DFT results

When a vacant aluminum site (Va<sub>Al</sub>) in ZnAl<sub>2</sub>Te<sub>4</sub> [I-4] (2b position, fractional coordinates 0, 0, 0.5) is calculated with r2SCAN+rVV10 with HSE06 band edges (remark: further charges may be stable), the transition level above valence band (-2/-3) is 1.62 eV and the transition level below conduction band (-2/-3) is 0.82 eV.